Simulation summary

Compound & Case & Theory & Remark & Result \\
\hline
AlCl3 adsorbed on Si(111), with one CH3 on each top Si atom & coverage 0.87 per nm², intact & ωB97M-V//r²SCAN+rVV10 & not checked against measurements; counts from the monomer, though the vapour can be largely dimers & adsorption energy (negative if bound) -0.62 eV \\
V_O + N near the interface of a-SiO2 on a-InGaZnO4 & at a depth of 0.8 Å in amorphous InGaZnO4 from interface 1 & r2SCAN & one site in one model; not checked against measurements & binding energy (positive if bound) relative to a free N atom (charge +1 before and after) 4.33 eV; binding energy (positive if bound) relative to a free N atom (charge 0 before and after) 5.39 eV \\